DFT results

DFT-PBEsol gives a (010) slab of Ir<sub>2</sub>Ti [Cmmm] (5.9 Å thick) a work function of 5.1 eV.